Simulation summary

## Mo3SSe2Te3 (#156)
mBEEF results
calculated band gap: 0.0 eV